Simulation summary

DFT (LDA) gives orthorhombic Ga3In2N4Sb in #44 an energy of formation of -0.31 eV per atom.
vdW-DF2 gives trigonal Li2SnF6 (lithium hexafluorostannate) in #162 an energy of formation of -2.97 eV per atom.
PET-MAD-S 1.6 (machine-learned potential) predicts that TaWRu3 in Cmcm has an energy of formation of -0.11 eV per atom.
PET-OMAD-S (machine-learned potential) predicts that Cd2HgAsI3 in Pm has an energy of formation of -0.43 eV per atom.
MACE-MPA-0 (machine-learned potential) predicts that hexagonal NaTlSe2 in #187 has an energy of formation of -0.56 eV per atom.
PBEsol+D3(BJ) gives orthorhombic ordered Ba0.25Sr0.75O in #65 an energy of formation of -2.90 eV per atom.
DFT-PBEsol predicts that tetragonal ZnGa2GeN4 in #121 has an energy of formation of -0.44 eV per atom.
DFT-PBEsol gives orthorhombic SrLaCo in #63 an energy of formation of 0.02 eV per atom.
RPA@r²SCAN gives HfTiNi4 in F-43m an energy of formation of -0.38 eV per atom.
DFT-PBEsol gives Ni2Ag2SnSb in P4mm an energy of formation of 0.00 eV per atom.
SevenNet-0 (machine-learned potential) predicts that LaRhF6 in R-3 has an energy of formation of -2.77 eV per atom.
optPBE-vdW predicts that TiMnAu4 in C2/m has an energy of formation of -0.26 eV per atom.